DFT results

the (001) B1 BiY surface (9.5 Å film) was studied in DFT (PBE), where its surface energy γ equals 0.48 J/m².

the (110) AlGaIrRu surface (space group #99) (8.5 Å film) was studied in DFT (PBE) (remark: doubtful: it includes the strain energy of another functional's geometry), where its surface energy γ equals 1.88 J/m².

The (001) surface of rock-salt HfN (space group Fm-3m) (9.0 Å film) was studied in MACE-MPA-0 (machine-learned potential), where its surface energy γ equals 1.36 J/m².

the (100) Al4CuPt surface (space group #97) (9.1 Å film) was studied in DFT (PBEsol), where its surface energy γ equals 1.52 J/m².

Within DFT (PBEsol), the (110) surface of Cs3BrI2 (space group P4/mmm) (9.4 Å film) is found to have a surface energy γ of 0.13 J/m².

the (11-20) ZnCd2Te3 surface (space group #156) (6.9 Å film) was studied in DFT (PBE), where its surface energy γ equals 0.21 J/m².

Within Buckingham (force field), the (010) brookite TiO2 surface (9.2 Å film) is found to have a surface energy γ of 2.17 J/m². In the lab, TiO2 (brookite, Pbca) shows a mean surface energy of 1 J/m² (calorimetry).

Within PET-OMAD-S (machine-learned potential), the (10-10) surface of wurtzite GaN (space group P63mc) (11.2 Å film) is found to have a surface energy γ of 1.72 J/m².

the (110) AlZnMn2 surface (space group #123) (5.8 Å film) was studied in DFT (PBE), where its surface energy γ equals 1.71 J/m².

The (110) surface of MgO (space group Fm-3m) (10.4 Å film) was studied in SevenNet-0 (machine-learned potential), where its surface energy γ equals 2.17 J/m². In the lab, MgO (Fm-3m) shows a surface energy of 1.2 J/m² (single crystal, solid-vapour).

the (110) Au4Mn surface (space group #87) (13.7 Å film) was studied in PET-OMat-S (machine-learned potential), where its surface energy γ equals 1.00 J/m².

the (10-10) hexagonal ZnLiSb surface (space group #186) (7.7 Å film) was studied in PET-MAD-S 1.6+D3(BJ) (machine-learned potential), where its surface energy γ equals 1.19 J/m².

the (001) TiGeSi surface (space group #15) (6.5 Å film) was studied in MACE-MPA-0 (machine-learned potential), where its surface energy γ equals 1.48 J/m².

The (0001) surface of β-Si3N4 (space group P63/m) (4.4 Å film) was studied in MACE-MPA-0 (machine-learned potential), where its surface energy γ equals 2.65 J/m². Experimentally, Si3N4 (phase not stated) has a mean surface energy of 1.8 J/m² (clean powder surface).

Within WC, the (11-20) rhombohedral Bi surface (space group #166) (9.2 Å film) (remark: doubtful: it includes the strain energy of another functional's geometry) is found to have a surface energy γ of 0.41 J/m². When Bi (phase not stated) is measured, the mean surface energy is 0.5 J/m² (513 K).

the (110) SnS2 surface (space group #122) (9.7 Å film) was studied in MS2 (remark: doubtful: it includes the strain energy of another functional's geometry), where its surface energy γ equals 0.60 J/m².